Simulation summary

At the DFT (r2SCAN) level, substitutional Ta on the Ti site in Nb1 Sn1 Ti2 in P4/mmm, tetragonal (sublattice concentration 1/16) shows a N(E) within ~0.4 eV of E$_{F}$ of 0.785 states/eV per atom.